First-principles data

Crystal & Symmetry & Functional & Result \\
\hline
LaAlSi$_{2}$ & P-3m1, #164 & PBE & calculated band gap E$_{g}$ 0.0 eV \\
NbBe5 & P6/mmm & r²SCAN & enthalpy of formation -0.2 eV per atom \\